Formula, System, Theory, Remark, log₁₀ of the uptake-rate ratio of TiN(100) to Al2O3 at 150 °C
bare TiN(100) versus amorphous Al2O3 with 7.2 OH per nm², "initial uptake of bis(tert-butylimido)bis(dimethylamido)molybdenum after the inhibitor butanal (100 Pa; a full layer wherever it stays), precursor at 10 Pa", transition-state theory on rev-vdW-DF2//r²SCAN+rVV10 (no better than guessing on published processes), "this method missed its lab check on sticking probabilities; first steps on ideal surfaces, not a film's selectivity; one patch of a glass that a learned potential made; the slab has a lower form; this approach missed its lab check on selectivity; uptake on Al2O3 is rough; uptake on TiN(100) is rough", -62.6